Within DD-r2SCAN, a W_Al center in wurtzite AlN (net magnetization 2 μB (q = +1), 3 μB (q = 0)) (remark: the spin is unsure) is found to have a mass-weighted displacement ΔQ between the charge states (+1/0) of 3.91 amu^½ Å and a largest displacement of an atom between the charge states (+1/0) of 0.26 Å.
Within DD-RSH-CAM, a Rh_Sb center in BiSbTe3 (P2/m) (atomically ordered alloy) is found to have a distance from the Rh atom to its nearest neighbour, Te (charge 0) of 2.69 Å and a displacement of the Rh atom from the lattice site (charge 0) of 0.28 Å.
Nitrogen on the sulfur site at the undissociated screw dislocation in ZnS (F-43m) (Burgers vector 1/2⟨110⟩, line along ⟨110⟩, core structure: shuffle set, in the middle of a six-membered ring, one defect per 15.2 Å of line) was studied in HSE06 on r2SCAN geometries (remark: not checked against measurements), where its most stable charge state (at the core, Fermi level at mid-gap) equals -1 e, its most stable charge state (in the bulk, Fermi level at mid-gap) equals -1 e, its transition level above the bulk valence band (+1/-1, at the core) equals 0.80 eV and its transition level above the bulk valence band (0/-1, in the bulk) equals 0.15 eV.
The V_Ti–S complex in TiSi (Pnma) (S (1 Si, 4 Ti neighbours), host Si moved off lattice sites, vacancy formation included, S vs. H2S minus released H2, Ti vs. elemental Ti) was studied in r²SCAN (remark: not checked against measurements), where its solution energy (without zero-point energy) equals 3.62 eV and its solution energy (with zero-point energy) equals 3.54 eV.
Within harmonic transition-state theory on RPBE//rev-vdW-DF2, the elementary step CH3CH(CH3)OH(ad) → CH3CH(CH2)OH(ad) + H(ad) on acac-modified Rh(111) (ligand density 1.9 nm⁻²) (1.57 nm² cell, acac: acetylacetonate) (remark: may be too fast, as any rise to the separated fragments isn't counted; the reactant is unbound in this method, so this means little) is found to have a log10 of the forward rate constant in s⁻¹ (200 °C) of 3.9, a log10 of the forward rate constant in s⁻¹ (300 °C) of 5.4 and a log10 of the forward rate constant in s⁻¹ (400 °C) of 6.5.
The reaction O-H* + O-InMe(dmp)* → (O)2In(dmp)* + CH4 (later ligand exchange; following O-H* + InMe2(dmp) → O-InMe(dmp)* + CH4; the grafted In is bonded to one O and one OH of the surface; dmp = 3-dimethylaminopropyl) on hydroxylated bixbyite In2O3(111) with 3.4 bridging OH/nm² (A = 1.78 nm² per surface cell) was studied in rev-vdW-DF2//r2SCAN+rVV10 (remark: r2SCAN+rVV10 missed its lab check on barriers; a lower path may exist; may be largely strain), where its activation barrier equals 1.51 eV and its reverse barrier (from an intermediate) equals 0.82 eV.
the SiF3-N(CH3)2 SiCN cluster at the third intermediate of aqueous F⁻ cleavage of its Si-N bond (3 further explicit waters, etchant at 1 mol/L, associative path; at this point: adduct) was studied in ωB97M-V/SMD//B3LYP-D4, where its Si-N Wiberg bond order (bond to the leaving group) equals 0.39, its intrinsic atomic orbital charge on the central Si equals 1.95 e, its intrinsic atomic orbital charge on the leaving N equals -0.47 e and its Si-O Wiberg bond order (new bond) equals 0.57.
the vapor-phase ligand metathesis of MoCl5 with In(CH3)3 giving Mo(CH3)Cl4 and In(CH3)2Cl was studied in PW6B95-D3(BJ)//ωB97X-D3(BJ) (remark: not checked against measurements), where its reaction enthalpy at 298 K equals -81.6 kJ/mol.
Within r2SCAN on HSE06 geometries, Ir on C's site in C (Fd-3m) (charge 0, spin 1/2, about C3v symmetry, nucleus: C with 3 C at 1.50 Å and 1 Ir at 1.84 Å, 1.84 Å from the atom with the most spin) is found to have a net spin on the atom (in its Voronoi cell) of 0.274 electrons.
Pd on Ti's site in Ti2N (P42/mnm) (rich limits set by the pure elements or spontaneous vacancies, ignoring other compounds) was studied in PBEsol on r2SCAN geometries (remark: not checked against measurements), where its solution energy (Ti-rich, Pd from bulk Pd) equals 2.78 eV and its solution energy (N-rich, Pd from bulk Pd) equals 0.57 eV.
Within HSE06 ΔSCF on r2SCAN+rVV10 geometries, a Hf atom (bonded to 4 Br, and to 2 O of the surface) of intact adsorbed HfBr4 on ZrO2(-111) (monoclinic, hydroxylated, bridging OH at 4.5 nm⁻²) (adsorbed at a surface density of 0.75 × 10¹⁴ per cm²) (remark: not checked against measurements; a bond of the surface opens; less sure for a transition metal in a compound) is found to have a core-level Hf 4f7/2 binding-energy shift (relative to Hf bonded to 4 Br in gaseous HfBr4) of -2.28 eV.
Within r²SCAN, Bi migration by the vacancy mechanism in ZrB2 (P6/mmm) (on Zr's site, paired with a vacancy of Zr, rich limits set by the pure elements or spontaneous vacancies, ignoring other compounds) (remark: this method missed its lab check; may not be converged with the cell's size; an upper bound; diffusion in real samples may be far faster) is found to have an activation energy of diffusion with equilibrium vacancies (Zr-rich) of 9.97 eV and an activation energy of diffusion with equilibrium vacancies (B-rich) of 6.77 eV.
Within B3LYP-D4/C-PCM, the second transition state in the aqueous cleavage of the Si-O bond of Si(OH)2F-OSiH3 (a cluster model of SiO2) by HF2⁻ (2 further explicit waters, etchant at 1 mol/L, associative path; at this point: H transfer) (remark: the vibrations don't confirm a saddle) is found to have a Si-O distance (bond to the leaving group) of 1.867 Å.
Within r²SCAN, a Ga atom (bonded to 5 O at 1.82 to 2.18 Å) in amorphous In-Ga-Zn-O (In:Ga:Zn = 3:2:1) (no defects, quench #7) (remark: such values missed their lab check; a learned potential made the glass) is found to have a quadrupole coupling C_Q of ⁷¹Ga of -23.0 MHz and a field-gradient asymmetry η of 0.67.
Pd on Al's site in alpha-Al2O3 (R-3c) (charge 0, spin 1/2, about C1 symmetry, nucleus: O with 3 Al at 1.82 to 1.96 Å and 1 Pd at 2.14 Å, 2.14 Å from the atom with the most spin) was studied in HSE06, where its net p spin on the atom (in its PAW sphere) equals 0.124 electrons.
Within DD-PBE0 on HSE06 geometries, a W_Hf center in ferroelectric orthorhombic HfO2 (charge -3, spin 1/2, about C1 symmetry, nucleus: O with 3 Hf at 2.03 to 2.15 Å, 3.11 Å from the atom with the most spin) (remark: the electron may be partly the host's own) is found to have an isotropic ¹⁷O hyperfine coupling a of -14.1 MHz, an axial ¹⁷O hyperfine coupling b (A∥ = a + 2b) of -3.38 MHz, a quadrupole coupling eQVzz/h of ¹⁷O of 1.90 MHz and a net spin on the atom (in its Voronoi cell) of 0.030 electrons.
Within HSE06, the (W_Hf + Al_Zr) complex in HfZrO4 (Pc) (polar orthorhombic phase, Hf and Zr in alternate (001) planes, charge +2, spin 1/2, about C1 symmetry, nucleus: O with 1 Al at 1.93 Å, 1 Hf at 2.28 Å and 1 Zr at 2.53 Å, with the most spin) is found to have a principal ¹⁷O hyperfine value (smallest in size) of 67.8 MHz, a principal ¹⁷O hyperfine value (middle in size) of 68.4 MHz, a principal ¹⁷O hyperfine value (largest in size) of -283 MHz and a core-polarization part of the isotropic ¹⁷O hyperfine coupling of 101 MHz.
Within rev-vdW-DF2, PH3(a) → PH2(a) + H(a) on the Cu(111) facet (remark: this method missed its lab check) is found to have an activation barrier from the adsorbed reactant of 0.61 eV and an energy of the transition state relative to the gas-phase reactant of -0.17 eV.
A Ta_Ge center in diamond-cubic Ge (Fd-3m) (1×10²⁰ cm⁻³ defects in the +1 charge state, Ta displaced on relaxation into an interstitial–vacancy-like pair, without phonon–carrier scattering) was studied in r2SCAN + T-matrix and Boltzmann transport (remark: this method missed its lab check on dopants that give free carriers), where its reduction of the lattice thermal conductivity at 300 K equals 55 % and its added thermal resistivity at 300 K equals 20 m K/kW.
An ordered monolayer of the thiol C6H6S (R-SH → RS* + ½ H2, R = phenyl) on adsorbate-free Al(111) surface was studied in rev-vdW-DF2 (remark: not checked against measurements; a thicker slab binds a little more weakly; a small difference, which magnifies errors), where its reaction energy per added molecule (on going from 3.63 to 4.15 per nm², negative if favourable) equals -1.1 eV and its reaction energy per added molecule (on going from 4.15 to 4.84 per nm², negative if favourable) equals -0.7 eV.
tetragonal P42/nmc Hf0.5Zr0.5O2 co-doped with La on 6.25% of cation sites and Cl on 3.12% of anion sites (fully relaxed, single Hf15Zr15La2O62Cl2 SQS) was studied in HSE06 on r2SCAN+rVV10 geometries (remark: not checked against measurements; the tetragonal cell is distorted, and is tetragonal only on average), where its calculated band gap (counting any defect levels) equals 5.35 eV.
Within r2SCAN ΔSCF, an In atom (with a share of the trapped electrons; neighbours O at 2.13, 2.18, 2.36, 2.38 and 2.58 Å; nearest metal In at 2.84 Å; 1.78 Å from the defect) at an O vacancy holding one H (charge -1; as H on metal; the missing O was bonded to 2 In and 1 Ga; nearest metals In at 1.8 Å, In at 1.8 Å, Ga at 2.1 Å, In at 3.1 Å and Ga at 3.2 Å) in amorphous In-Ga-Zn-O (In:Ga:Zn = 4:2:3) (remark: not checked against measurements; a learned potential made the glass; it may ionize in a larger cell; metals trap two of the electrons, and in HSE06 such forms are almost never as stable as charge +1; without the cell's charged background, about 0.2 eV higher per unit of positive charge) is found to have a core-level In 3d binding-energy shift (relative to its element's mean in the defect-free film) of -0.43 eV.
An O atom (neighbours Ga at 1.85 Å (which has 4 O), Ga at 1.89 Å (5 O), Ga at 1.94 Å (5 O); 2.37 Å from the defect) at an O vacancy with one H 4.3 Å away (charge +1; as H on metal; the missing O was bonded to 1 In and 2 Ga; the metals nearest to the vacant site are Ga at 1.9 Å, In at 2.0 Å, Ga at 2.3 Å, In at 2.9 Å and Ga at 3.5 Å) in amorphous In-Ga oxide (In:Ga = 1:2) was studied in HSE06 ΔSCF on r2SCAN geometries (remark: not checked against measurements; a learned potential made the glass; without the cell's charged background, about 0.2 eV higher per unit of positive charge), where its core-level O 1s binding-energy shift (relative to its element's mean in the defect-free film) equals -0.18 eV.
a single Ru adatom on Pt(111) under 3% of biaxial compression was studied in RPBE (remark: the same calculation in r2SCAN+rVV10 missed its lab check on metal adatoms), where its adsorption energy from the free atom (negative if bound) equals -3.808 eV.